{"formula": "tetragonal CaCuF₄", "sg": "I4/mcm, #140", "xc": "r2SCAN meta-GGA", "percent change of axes for 1 percent of volume (a)": 0.39, "percent change of axes for 1 percent of volume (c)": 0.22}